Crystal & Space group & Case & Functional & Remark & Result \\
\hline
polar o-Hf0.5Zr0.5O2 with 3.12% of the cations replaced by Zn and 1.56% of the O sites left vacant as compensation & - & (001) film, -2% biaxial strain, Zr16Hf15ZnO63 SQS cell, single domain, axis 1 = long axis, axis 3 ∥ P (fluorite reference) & DFT-r2SCAN & not checked against measurements & second-order elastic constant C44 87 GPa; second-order elastic constant C55 90 GPa; second-order elastic constant C66 135 GPa \\
CH2C(O)CHC(C)O/Rh(211) & - & - & RPBE//rev-vdW-DF2 & the same calculation in rev-vdW-DF2 missed its lab check & formation energy (gas-phase references: CH4, H2O, H2) 7.57 eV \\
Lu2Pd2Pb & P4/mbm & r2SCAN-relaxed structure & LAK + Boltzmann transport with a constant mean free path & the same calculation in r2SCAN missed its lab check & initial slope dρ_H/dB of the ordinary Hall resistivity for B ∥ a at 295 K (negative if electron-like) 0.440 ×10⁻¹⁰ m³/C; ordinary Hall coefficient R0 in the low-field limit (T = 295 K, H ∥ c, negative for electrons) -0.701 ×10⁻¹⁰ m³/C; ordinary RH at 295 K (low-field limit, directional average, negative if electron-like) 0.059 ×10⁻¹⁰ m³/C \\
amorphous multicomponent oxide with In, Ga and Zn cations in a mole ratio of 1:3:6 & - & O atom (neighbours Zn at 1.93 Å (which has 4 O), Zn at 2.02 Å (5 O), Zn at 2.05 Å (4 O), In at 2.12 Å (5 O)), pristine, quenched model 3, 1 eV broadening, energies calibrated against the measured ZnO peak & r2SCAN with a full core hole & such values missed their lab check; a learned potential made the glass & onset energy of the oxygen K-edge NEXAFS spectrum at the 0.25 Mb level 531.86 eV; normalized first moment of the O K-edge XAS spectrum over 528–548 eV 538.76 eV; X-ray absorption peak energy Ep (O K edge, 1st of 3 peaks) 534.5 eV; O K-edge photoabsorption peak location (no. 2 of 3) 538.2 eV; position of the 3rd of 3 oxygen K-edge X-ray absorption peaks 541.5 eV \\
amorphous InGaZnO4 generated with a cooling rate of 3 K/ps & - & Zn atom (bonded to 4 O; 3.22 Å from the defect) at an O vacancy (charge 0; the missing O was bonded to 2 In and 1 Ga; nearest metals Ga at 1.5 Å, In at 1.8 Å, In at 2.4 Å, Zn at 3.2 Å and Zn at 3.2 Å) & LAK on r2SCAN geometries & such values missed their lab check; a learned potential made the glass & ⁶⁷Zn C_Q 15.4 MHz \\
the gas-phase dissociation SiHF2 → SiHF + F & - & - & CCSD(T)//ωB97X-D3(BJ) & not checked against measurements & 0 K bond dissociation energy 5.19 eV \\
gas-phase reaction GaBr3(C2H4) → GaBr3 + C2H4 & - & - & PBE0-D3(BJ) & this method missed its lab check; a ligand is only loosely held & DH_298 (bond dissociation enthalpy) 40.4 kJ/mol; entropy of reaction at 298 K and 1 bar 132 J/(mol K) \\
Ge-H bond cleavage in Ge(SiH3)(OH)2-H (a cluster model of SiGe) by F⁻ in aqueous solution & - & 3 additional explicit waters, etchant concentration 1 mol/L, associative mechanism, alternative to the lowest-energy path located & PBE0-D3(BJ)/SMD//B3LYP-D4 & this method missed its lab check; ωB97M-V's barriers for Ge and SiGe are far above those from measured etch rates & Gibbs free energy barrier at 25 °C (largest rise from the reactants or any preceding minimum) 132.6 kJ/mol \\
CuAu-type In0.5Ga0.5As & - & complex formed by a vacant As site and a vacant Ga site (VAs–VGa), In and Ga in alternate (001) planes (the real alloy is mostly random), charge 0, atom: Ga with 3 As at 2.41 Å, 3.1 Å from the defect & r2SCAN ΔSCF & such values missed their lab check, which had only other elements; one k-point can split like atoms by about 0.3 eV & Ga 2p XPS chemical shift relative to the defect-free host 0.43 eV; initial-state Ga 2p binding-energy shift with respect to the pristine crystal 0.57 eV; final-state term of the Ga 2p CLS (referenced to the defect-free bulk) -0.14 eV \\
free-standing (101) slab of polar orthorhombic (Pca21) Hf0.5Zr0.5O2 with 8 cation layers & - & polar c axis, alternating Hf/Zr planes, 3 × (O → NH) per 37 Å² surface cell on each side & r2SCAN+rVV10 & not checked against measurements; it may have no barrier to the lower form; only metastable & avg. O bond length (O CN = 3, positive polar face) 2.09 Å; mean QTAIM charge of O with 3 nearest-neighbour cations at the polarisation's positive face -1.32 e \\
gaseous PS⁻ & - & triplet, anion of: phosphorus monosulfide & PBE0-D3(BJ)//ωB97X-D3(BJ) & the singlet is spin-contaminated, so the true gap is probably about twice this & E(singlet) − E(triplet) 0.21 eV \\
amorphous SiO2 with 4.1 Si-CH3 groups/nm² & - & N atom (in a molecule with no bond to the surface; bonded to N and C) of intact adsorbed benzotriazole, θ = 0.69 nm⁻² & r2SCAN ΔSCF on r2SCAN+rVV10 geometries & its lab check passed, but had no case like this; one small patch, and a learned potential made the glass & N 1s core-electron binding energy (CEBE) from the adsorbate-free substrate's vacuum level on a scale anchored to one measured line 403.92 eV \\
inward diffusion of P at the Ni-terminated δ-Ni2Si(100) surface & - & axes b < a < c, 1.9 P atoms/nm², from its most stable site on the surface to that up to 2.15 Å deep & BEEF-vdW + harmonic transition-state theory on rescaled rev-vdW-DF2 geometries and vibrations & not checked against measurements; the saddle leads to a state with a displaced host atom & lg(k/s⁻¹) at 200 °C -3.9; lg(k/s⁻¹) at 300 °C -1.0; lg(k/s⁻¹) at 400 °C 1.0 \\
gaseous SiF2ClBr & - & name: bromochlorodifluorosilane & PBE0-D3(BJ)//ωB97X-D3(BJ) & not checked against measurements & adiabatic electron affinity 0.81 eV; vertical photodetachment energy of the anion 2.91 eV \\
gaseous AcOnBu & - & name: butyl acetate & ωB97M-V//ωB97X-D3(BJ) & the ion is at best metastable & C 2p AO contribution to the excess-electron MO (fragmented anion) 95 %; rms radius of the added electron's orbital after fragmentation of the anion 1.3 Å \\
gas-phase dissociation IrMeF⁻ (rearranged) → IrF + CH3⁻ & - & - & ωB97M-V//ωB97X-D3(BJ) & not checked against measurements; includes a large, rough spin-orbit shift; unsure, as CCSD(T) disagrees; a ground state's spin is unsure & ΔE_diss(0 K) 4.76 eV \\